Computed values

HSE06 predicts that tin dioxide in #62 has a theoretical band gap of 3.4 eV. Experiment gives SnO2 (rutile, P42/mnm) a band gap of 3.7 eV (0 K).
r2SCAN predicts that Sc$_2$MgO$_4$ in #227 has a volume of 12 Å³ per atom.
Boltzmann equation in r²SCAN+U gives PtNi$_2$GeO$_6$ in #146 (temperature: 300) a mean width of the phonons, as a share of their frequency, at 300 K by the Boltzmann equation in r2SCAN+U of 1.05 % and a share of the lattice thermal conductivity that is tunnelling between modes at 300 K by the Boltzmann equation in r2SCAN+U of 1.06 %.
r2SCAN predicts that the (112) surface of AcPaO4 in I41/amd has a surface energy of 0.6 J/m².
HSE06 predicts that ScAgTe$_2$ in #186 has a formation energy of -1.0 eV per atom.
HSE06 gives InCdMg$_5$NaO$_8$ in #71 a theoretical least direct gap of 4.32 eV.
r2SCAN gives RbAu in Pm-3m a formation energy of -0.3 eV per atom.
r²SCANh predicts that InMg$_2$LiSb$_4$ in #7 has a volume of 29 Å³ per atom.